| formula | theory | remark | result |
|---|---|---|---|
| Fm-3m HfN(100) on P-4m2 InGaP2(112) [zincblende (110)] | r2SCAN+rVV10 with HSE06 band edges | this method failed a lab check: a barrier's change between two metals on one substrate | Schottky barrier Φn 1.31 eV; Schottky barrier Φp 0.470 eV |
| Im-3m Nb(110) on Cm ScAl3N4(010) [wurtzite (11-20)] | r2SCAN+rVV10 | - | minimum interfacial distance 2.06 Å; dipole potential step across the interface 1.74 eV |
| orthorhombic Ni2Ge(101) on a monoclinic In6S7(001) substrate | r2SCAN+rVV10 | this method failed a lab check: work of separation | work of separation W_sep 1.48 J/m2 |
| hexagonal AlN(11-20) on an orthorhombic AlInN2(010) [wurtzite (10-10)] substrate | r2SCAN+rVV10 | - | work of separation W_sep 1.86 J/m2; minimum interfacial distance 1.62 Å; dipole potential step across the interface -0.158 eV |
| orthorhombic TiSi(210) on a cubic Laves phase ScNi2(100) substrate | r2SCAN+rVV10 | - | work of separation W_sep 3.56 J/m2; minimum interfacial distance 2.31 Å; contact potential difference V_CPD 0.117 eV |
| fcc Au(100) on a cubic BaSe(100) substrate | r2SCAN+rVV10 | this method failed a lab check: work of separation | work of separation W_sep 0.954 J/m2 |
| cubic ScN(100) deposited on cubic Si(110), fit 2 | r2SCAN+rVV10 with HSE06 band edges | - | VBM of ScN relative to Si -0.300 eV; CBM of ScN relative to Si -0.492 eV |
| trigonal Pr2O2Se(0001) on an orthorhombic Sr2PdO3(001) substrate | r2SCAN+rVV10 | - | work of separation W_sep 1.15 J/m2; minimum interfacial distance 2.45 Å; dipole potential step across the interface 1.83 eV |
| cubic CdSe(110) deposited on α-Bi2Ti4O11(201) | r2SCAN+rVV10 with HSE06 band edges | - | VBM of CdSe relative to Bi2Ti4O11 1.51 eV; CBM of CdSe relative to Bi2Ti4O11 -0.661 eV |
| β-Al0.25Ga1.75O3/β-AlGaO3 heterostructure on a (010) β-Al0.25Ga1.75O3 substrate | a dielectric-dependent hybrid + SOC | - | CBM of β-AlGaO3 relative to β-Al0.25Ga1.75O3 0.840 eV; calculated band gap of β-Al0.25Ga1.75O3 5.31 eV; calculated band gap of β-AlGaO3 6.19 eV |
| Pm-3m CsPbCl3(100) on Fd-3m Si(100) | r2SCAN+rVV10 with HSE06 band edges | - | VBM of CsPbCl3 relative to Si -0.0509 eV; CBM of CsPbCl3 relative to Si 0.386 eV |
| orthorhombic Ru2Si(100) on an orthorhombic Bi2S3(100) substrate | r2SCAN+rVV10 | - | minimum interfacial distance 2.23 Å; dipole potential step across the interface -0.207 eV |